Simulation summary

| crystal | case | functional | remark | frequency of the lowest phonon-scattering resonance, sharp or broad, determined from scattering phase shifts [THz] |
|---|---|---|---|---|
| zinc blende carborundum | point defect Co(i), defect charge of -1 | PBEsol (partly with r²SCAN force constants) + T-matrix | not checked against measurements; the defect's scattering is probably a little low; a charged defect's resonance can depend on the cell's size | 5.7 |